compound & space group & theory & result \\
\hline
Sc2HfAlC & P4/mmm & r2SCAN meta-GGA & nearest neighbours (Sc–C) 2.23 Å; nearest neighbours (Hf–C) 2.24 Å; nearest neighbours (Hf–Al) 3.16 Å \\
monoclinic Cs$_2$Ac$_2$ZrSe$_6$ & C2/m & r²SCAN+rVV10 & nearest neighbours (Zr–Se) 2.73 Å; nearest neighbours (Ac–Se) 3.09 Å; nearest neighbours (Cs–Se) 3.58 Å \\
monoclinic Hf$_2$Ta$_2$C$_3$ & C2/m & r2SCAN meta-GGA & nearest neighbours (Ta–C) 2.16 Å; nearest neighbours (Hf–C) 2.26 Å \\
YIn4Br7 & C2/m & r²SCAN+rVV10 & nearest neighbours (Y–Br) 2.75 Å; nearest neighbours (In–Br) 2.88 Å \\
orthorhombic AlTi$_2$O$_5$ & Cmcm & r2SCAN meta-GGA & nearest neighbours (Al–O) 1.84 Å; nearest neighbours (Ti–O) 1.87 Å \\
monoclinic IrPtBi$_4$ & P2/m & r²SCAN+rVV10 & nearest neighbours (Ir–Bi) 2.73 Å; nearest neighbours (Pt–Bi) 2.77 Å \\
triclinic ZnVO$_3$ & P-1 & r2SCAN meta-GGA & nearest neighbours (V–O) 1.72 Å; nearest neighbours (Zn–O) 1.92 Å \\
monoclinic CaNpBr$_6$ & C2/m & r²SCAN+rVV10 & nearest neighbours (Np–Br) 2.75 Å; nearest neighbours (Ca–Br) 2.88 Å \\
monoclinic Gd$_2$GeO$_5$ & P2$_1$/c & r2SCAN meta-GGA & nearest neighbours (Ge–O) 1.71 Å; nearest neighbours (Gd–O) 2.27 Å \\
monoclinic Ti$_5$TaO$_{12}$ & C2/m & r2SCAN meta-GGA & nearest neighbours (Ti–O) 1.91 Å; nearest neighbours (Ta–O) 1.98 Å \\
monoclinic GeTa$_2$O$_6$ & Cc & r2SCAN meta-GGA & nearest neighbours (Ta–O) 1.85 Å; nearest neighbours (Ge–O) 1.88 Å \\
monoclinic Ti$_5$VC$_6$ & C2/m & r2SCAN meta-GGA & nearest neighbours (V–C) 2.12 Å; nearest neighbours (Ti–C) 2.15 Å \\
monoclinic Ag$_3$InBr$_8$ & C2/m & r²SCAN+rVV10 & nearest neighbours (Ag–Br) 2.62 Å; nearest neighbours (In–Br) 2.66 Å \\
hexagonal Nb$_5$Ge$_3$B & P6$_3$/mcm & r2SCAN meta-GGA & nearest neighbours (Nb–B) 2.31 Å; nearest neighbours (Nb–Nb) 2.66 Å; nearest neighbours (Nb–Ge) 2.71 Å \\
MoSi2-type Ti$_2$Zn & - & r2SCAN meta-GGA & nearest neighbours (Ti–Zn) 2.75 Å \\
spinel Ni$_3$O$_4$ & - & r2SCAN meta-GGA & nearest neighbours (Ni–O) 1.87 Å \\